First-principles data

Calculations on MoTaMg2O6 (space group R3) with r2SCAN+U yield an energy separation to the next valence band of the same spin of 0.00 eV. Calculations on SnCoZnO4 (space group Imma) with r2SCAN+U yield an energy separation to the next valence band of the same spin of 0.00 eV.